Computed values

We ran r2SCAN with semicore states on an O atom (bonded to 1 Ga and 2 Zn at 1.81 to 1.94 Å) in low-density a-InGaZnO4 (ρ = 5.53 g/cm³) (defect-free, melt-quenched sample 4) (remark: such values missed their lab check; a learned potential made the glass; the sign means little, as η is near 1) and found that its NQCC C_Q for ¹⁷O is 3.99 MHz.